{"formula": "bare Mo(110)", "case": "surface Mo atom (bonded to 10 Mo, and to Cl and Mo of the adsorbate; 0.1 Å above the adsorbate-free surface's top heavy atom; one of 2 alike) beside the adsorbed product of the step MoOCl4 → MoOCl3* + Cl*, coverage 0.89 per nm²", "xc": "RPBE ΔSCF on r²SCAN+rVV10 geometries", "remark": "its lab check passed, but had no case like this; the product may have lower forms", "Mo 3d5/2 core-electron binding energy (CEBE) from EF on a scale anchored to one measured line [eV]": 227.77, "XPS chemical shift of Mo 3d5/2 from the substrate component [eV]": -0.12}